Simulation summary

compound, system, functional, remark, mean bond length of F bound to 1 cation (at the face with the higher vacuum level) [Å], mean Bader charge of F bound to 1 cation (at the face with the higher vacuum level) [e], average bond length of 2-fold coordinated F at the surface with the higher vacuum level [Å], mean QTAIM charge of F coordinated by 2 cations at the surface with the higher vacuum level [e], average bond length of 3-fold coordinated F at the surface with the higher vacuum level [Å], mean QTAIM charge of F coordinated by 3 cations at the surface with the higher vacuum level [e]
"free-standing Hf0.5Zr0.5O2 slab (parent phase: monoclinic P21/c, orientation: (011), cation layers: 8)", "alternating Hf and Zr planes, 3 O per surface per 38 Å² cell replaced by 2 F each", r²SCAN+rVV10, not checked against measurements, 1.88, -0.64, 2.12, -0.73, 2.21, -0.78